amorphous 3:1:2 indium-gallium-zinc oxide, O atom (neighbours Zn at 1.95 Å (which has 4 O), In at 2.05 Å (5 O), In at 2.06 Å (6 O)), undefected host, quenched structure no. 7, broadening width 1 eV, energies corrected to reproduce the experimental peak in ZnO
functional: LAK with a full core hole on r2SCAN geometries
remark: not checked against measurements; a learned potential made the glass
oxygen K-edge photoabsorption cross section at peak 1 of 2: 0.90 Mb
O K-edge XAS intensity at the top of peak 2 of 2 (as a cross section): 0.88 Mb

(2×1)-reconstructed Ge(100) surface with one OH/H pair on every dimer and all OH on the same side of the row, etch step (*Ge)2(*GeH)Ge(OH) + HF(g) + HF(g) → (*Ge)2(*GeH)GeF + HF(g) + H2O(g) (HF replacing OH, with a second HF as the proton's relay), at the Ge coordinated before reaction to one O (1.80 Å) and three Ge (2.44, 2.45, 2.52 Å), the 1.80 Å bond breaking, 1.28 nm² cell
functional: HSE06-D3(BJ)//r2SCAN+rVV10
remark: its k-points omit Γ, so the gap may be too wide
E_LUMO of the reacted slab (E_vac = 0, any gas product removed): -3.80 eV